With LDA, we obtain for AuTa2Zr2 (I4/mmm, #139) a near-Fermi-level density of states (DOS, window half-width ≈ 0.2 eV) of 0.940 states/eV per atom.